Calculated properties

With DD-r2SCAN, we obtain for a Pd$_{\mathrm{Si}}$ center in alpha-quartz SiO$_2$ (spin state with total moment 2 μB for defect charge 0 and 1 μB for defect charge -1, metastable form of the defect at charge -1) (remark: the spin is unsure; a lower state was found; such values missed their lab check) an emission linewidth at 0 K for electron capture by the 0 charge state of 0.58 eV and a PL band width W(0 K) for hole capture by the -1 state of 0.58 eV. With DD-r2SCAN, we obtain for a C$_{\mathrm{i}}$ center in 4H-SiC (spin state with total moment 2 μB for defect charge 0 and 1 μB for defect charge -1, metastable form of the defect at charge 0) (remark: such values missed their lab check) a PL band width W(0 K) for hole capture by the -1 state of 0.49 eV. Calculations on an Ir$_{\mathrm{Hf}}$ center in baddeleyite-type HfO$_2$ (net magnetization 0 μB (q = -1), 1 μB (q = -2)) with DFT-HSE06 (remark: a lower electronic state was found; one charge is never the lowest (negative U); one vibration describes it poorly; the host also self-traps holes; such values missed their lab check) yield a PL band width W(0 K) for hole capture by the -2 state of 0.39 eV. With HISS, we obtain for Bi on Si's site in β-Si3N4 (space group P63/m) (net spin 0 μB at charge +1 and 1 μB at charge 0) (remark: one charge is never the lowest (negative U); such values missed their lab check) an emission linewidth at 0 K for electron capture by the +1 charge state of 0.65 eV and a PL band width W(0 K) for hole capture by the 0 state of 0.62 eV. With DFT-HSE06, we obtain for a Zr$_{\mathrm{i}}$ center in Si (net magnetization 2 μB (q = +2), 3 μB (q = +1)) (remark: the spin is unsure; such values missed their lab check) an emission linewidth at 0 K for electron capture by the +2 charge state of 0.10 eV and a PL band width W(0 K) for hole capture by the +1 state of 0.11 eV. Calculations on Re on Zr's site in monoclinic ZrO2 (space group P21/c) (net spin 0 μB at charge -3 and 1 μB at charge -4, in a metastable form at charge -3) with DD-r2SCAN (remark: one charge is never the lowest (negative U); a lower electronic state was found; the host also self-traps holes; such values missed their lab check) yield a PL band width W(0 K) for hole capture by the -4 state of 0.50 eV. Calculations on Mn on Ga's site in wurtzite GaN (space group P63mc) (net spin 4 μB at charge 0 and 5 μB at charge -1) with DFT-r2SCAN (remark: such values missed their lab check) yield a PL band width W(0 K) for hole capture by the -1 state of 0.42 eV. Calculations on interstitial Au in alpha-Al2O3 (space group R-3c) (net spin 0 μB at charge +3 and 1 μB at charge +2, in a metastable form at charge +2) with DFT-HSE06 (remark: the same atoms are lower as another defect; such values missed their lab check) yield an emission linewidth at 0 K for electron capture by the +3 charge state of 0.67 eV and a PL band width W(0 K) for hole capture by the +2 state of 0.61 eV.